Calculated properties

Q: What does HSE give for CaCuO₂ (space group Pmmn)?
A: The theoretical band gap is 2.86 eV.
As measured, CaCuO2 (P4/mmm) has a band gap of 1.5 eV.

Task: estimate the HSE result for MgV₂P₂O₁₀ (space group C2/m) (uniaxial ε_[010] = +2%, ε⊥ = 0).
Answer: net moment 0.13 μB per atom